{"compound": "wurtzite BeSe", "space_group": "P6_3mc, hexagonal", "system": "under +4.5% shear between [1-100] and [11-20]", "method": "GW (G₀W₀@r2SCAN)", "calculated minimum direct energy gap [eV]": 5.250, "experiment": "unstrained BeSe (zincblende, F-43m): smallest direct gap = 5.5 eV (direct gap at zone centre)"}
{"compound": "PbGeSTe", "space_group": "Cm, monoclinic", "method": "r2SCANh", "calculated minimum direct energy gap [eV]": 0.982}
{"compound": "PtSeO4", "space_group": "I-4, tetragonal", "method": "DFT-HSE06", "calculated minimum direct energy gap [eV]": 3.183}
{"compound": "baddeleyite TiO2", "system": "under +4.5% shear between [100] and [010]", "method": "DFT (LDA)", "calculated minimum direct energy gap [eV]": 2.191, "experiment": "unstrained TiO2 (anatase, I41/amd): smallest direct gap = 3.5 eV"}
{"compound": "RbTlSe", "space_group": "R3m", "method": "PBE0", "calculated minimum direct energy gap [eV]": 2.869}
{"compound": "Y2CF2", "space_group": "P-3m1, trigonal", "method": "PBEsol+SOC", "calculated minimum direct energy gap [eV]": 1.228}
{"compound": "CuIn4AlSe8", "space_group": "P-42m, tetragonal", "method": "r2SCAN+D3(BJ)-ATM", "calculated minimum direct energy gap [eV]": 0.676}
{"compound": "CdHg3ZnTe5", "space_group": "R3m, rhombohedral", "method": "HISS+SOC", "calculated minimum direct energy gap [eV]": 0.353}
{"compound": "Na2Li2CaP2", "space_group": "R-3m, rhombohedral", "system": "uniaxial [1-100] strain of -2.4%, laterally clamped", "method": "TASK", "calculated minimum direct energy gap [eV]": 2.815}
{"compound": "Ba2ZnO2Br2", "space_group": "C2/m, monoclinic", "system": "constrained to the Sr2ZnO2Br2 lattice", "method": "DFT-HSE06", "calculated minimum direct energy gap [eV]": 5.692}
{"compound": "CdSnS2", "space_group": "R-3m, rhombohedral", "method": "vdW-DF-C09", "remark": "doubtful: the gap is so narrow that the bands may be crossed or inverted", "calculated minimum direct energy gap [eV]": 0.421}
{"compound": "Cd2ZrO4", "space_group": "Imma, orthorhombic", "method": "DFT (LDA)", "calculated minimum direct energy gap [eV]": 1.941}
{"compound": "CaO2", "space_group": "Pna2_1, orthorhombic", "system": "-3% (001) biaxial strain", "method": "DSH", "calculated minimum direct energy gap [eV]": 8.285}
{"compound": "BaHgO2", "space_group": "P63/mmc", "method": "DD-RSH-CAM+SOC", "calculated minimum direct energy gap [eV]": 5.548}
{"compound": "Mg4Sn3GeAs8", "space_group": "P1, triclinic", "method": "DFT-r2SCAN", "calculated minimum direct energy gap [eV]": 1.094}
{"compound": "BaGaPO", "space_group": "P3m1, trigonal", "method": "TASK", "calculated minimum direct energy gap [eV]": 2.678}
{"compound": "GeSi2", "space_group": "P3m1, trigonal", "system": "under uniaxial strain of +1.2% in the [0001] direction", "method": "DFT-PBEsol", "calculated minimum direct energy gap [eV]": 1.213}
{"compound": "Li3ReO4", "space_group": "I-42m, tetragonal", "system": "at 5 GPa", "method": "HSEsol+SOC", "calculated minimum direct energy gap [eV]": 1.840}
{"compound": "SrNiTeO6", "space_group": "P312, trigonal", "system": "biaxially strained by +3.6% in the (0001) plane, cell otherwise fixed", "method": "r2SCAN+rVV10", "calculated minimum direct energy gap [eV]": 1.519}
{"compound": "LiGeP", "space_group": "R3m, rhombohedral", "method": "DFT-HSE06", "calculated minimum direct energy gap [eV]": 1.970}
{"compound": "Ge2N2O", "space_group": "Cmc2_1, orthorhombic", "system": "under uniaxial strain of -1% in the [010] direction", "method": "BLYP", "calculated minimum direct energy gap [eV]": 2.366}
{"compound": "AlBAs2", "space_group": "P-4m2", "method": "r2SCAN+D3(BJ)-ATM", "calculated minimum direct energy gap [eV]": 0.818}
{"compound": "CaC2", "space_group": "P42/mnm", "method": "DD-PBE0", "calculated minimum direct energy gap [eV]": 4.391}
{"compound": "SrAc2S2H4", "space_group": "I4/mmm, tetragonal", "method": "r2SCAN+D3(BJ)-ATM", "calculated minimum direct energy gap [eV]": 2.345}
{"compound": "SrAg6F8", "space_group": "R-3, rhombohedral", "system": "under uniaxial strain of +3% in the [1-100] direction", "method": "DFT-HSE06", "calculated minimum direct energy gap [eV]": 2.444}
{"compound": "ordered MgSe0.5Te0.5", "space_group": "R-3m, rhombohedral", "system": "under uniaxial strain of -0.5% in the [1-100] direction", "method": "optB88-vdW", "calculated minimum direct energy gap [eV]": 1.347}
{"compound": "Cs2CaCd2S4", "space_group": "C2/m, monoclinic", "system": "under uniaxial strain of +1.2% in the [100] direction", "method": "DFT-HSE06", "calculated minimum direct energy gap [eV]": 3.002}
{"compound": "Pb5SSe3Te", "space_group": "I4mm, tetragonal", "method": "B1WC", "calculated minimum direct energy gap [eV]": 1.045}
{"compound": "GaAl2B2N5", "space_group": "Imm2, orthorhombic", "method": "DFT-HSE06", "calculated minimum direct energy gap [eV]": 4.112}
{"compound": "ZrSiO4", "space_group": "I-4", "system": "on the lattice of TiSiO4", "method": "DFT-HSE06", "calculated minimum direct energy gap [eV]": 6.665}
{"compound": "B7N4P3", "space_group": "I-4m2", "method": "HSEsol", "calculated minimum direct energy gap [eV]": 1.557}
{"compound": "InSiCN", "space_group": "P3m1, trigonal", "method": "DD-RSH-CAM", "calculated minimum direct energy gap [eV]": 2.736}